{"compound": "ZrI₄", "space_group": "P4̄3m, cubic", "system": "under biaxial strain of -1% in the (001) plane", "method": "DFT (LDA)", "atomic volume [Å^3/atom]": 41.4}